According to PET-OMat-S (machine-learned potential), PtAgCuAl [No. 47] has a shear modulus (Hill average) of 40.86 GPa and a Young's modulus (Hill average) of 112.1 GPa. According to GGA-PBEsol, Sc2In3Al2N7 [No. 160] (under uniaxial strain of +1% in the [0001] direction) has a hole mass (harmonic mean over directions) of 0.583 m_e, an energy relative to the unstrained cell of 1.249 meV/atom and a uniaxial stress, positive in tension of 3.826 GPa.